Computed values

DFT-r2SCAN gives Co4Mn2YGe6 (Cmmm, no. 65) a formation enthalpy of -0.25 eV atom⁻¹.
r2SCAN+rVV10 gives In2LiAsS2 (I-4m2, no. 119) a formation enthalpy of -0.84 eV atom⁻¹.
DFT-r2SCAN predicts that Ba2Si5N8 (Pmn21) has a formation enthalpy of -1.37 eV atom⁻¹.
DFT-r2SCAN predicts that CoFeCa2B2 (P-4m2, no. 115) has a formation enthalpy of -0.22 eV atom⁻¹.
r2SCAN+rVV10 predicts that GaNiLa2 (Amm2, no. 38) has a formation enthalpy of -0.43 eV atom⁻¹.
DFT-r2SCAN gives ZnCo2Zr2 (P4/mbm, no. 127) a formation enthalpy of -0.23 eV atom⁻¹.
DFT-r2SCAN predicts that V3Ru4Si (R-3m) has a formation enthalpy of -0.49 eV atom⁻¹.
r2SCAN+U predicts that MnCs2F5 (P4/mmm, no. 123) has a formation enthalpy of -3.01 eV atom⁻¹.
r2SCAN+rVV10 gives ZrGdF7 (P21, no. 4) a formation enthalpy of -4.20 eV atom⁻¹.
r2SCAN+U predicts that hedenbergite (FeCaSi2O6) has a formation enthalpy of -2.93 eV atom⁻¹. In experiments on FeCaSi2O6 (C2/c), the formation enthalpy is -2849.2 kJ/mol (hedenbergite, 298 K).
DFT-r2SCAN predicts that HgCd2O3 (R-3m) has a formation enthalpy of -0.98 eV atom⁻¹.
DFT-r2SCAN gives Ti4MoC5 (I4/m) a formation enthalpy of -0.82 eV atom⁻¹.
r2SCAN+rVV10 gives CsSb5Te8 (C2/m, no. 12) a formation enthalpy of -0.26 eV atom⁻¹.
DFT-r2SCAN gives Mn2TaB4 (Immm, no. 71) a formation enthalpy of -0.60 eV atom⁻¹.
DFT-r2SCAN gives arsenopyrite-type FeSbS a formation enthalpy of -0.25 eV atom⁻¹.
DFT-r2SCAN gives EuAuGa (Pnma) a formation enthalpy of -0.77 eV atom⁻¹.